crystal, symmetry, system, functional, bulk modulus K [GPa]
Au4PdY, No. 63, -, DFT (PBEsol), 147
Ag2Co2In3Sb3, No. 156, -, DFT (PBEsol), 82
BrCINPSr2, No. 6, -, MACE-MPA-0 (machine-learned potential), 28
Lu2O2Sc, No. 139, -, r2SCAN meta-GGA, 59
Ac2H4S, No. 166, -, SevenNet-0 (machine-learned potential), 73
CuGa2Te4, No. 121, relaxed from the Fmm2 structure, PET-OMAD-S (machine-learned potential), 35
C2H8ClNOPb, No. 2, -, rVV10, 9
Cr3Pd, No. 223, -, r2SCAN meta-GGA, 255
Br5FeLi2, No. 8, -, MACE-MPA-0 (machine-learned potential), 8
IrY2Zn, No. 123, -, SevenNet-l3i5 (machine-learned potential), 84
Sc6In2BN, P4/mmm, -, r2SCAN meta-GGA, 96
LuNiSi, No. 109, -, DFT (PBEsol), 125
Cd2Be4Se3S3, P1, -, PET-OMAD-S (machine-learned potential), 72
Cu2GeHgSe2Te2, No. 5, -, MACE-MPA-0 (machine-learned potential), 45
AsNO, I212121, on the lattice of PNO, DFT-LDA, 69
Co2Gd2Mg3, No. 12, -, MACE-MPA-0 (machine-learned potential), 52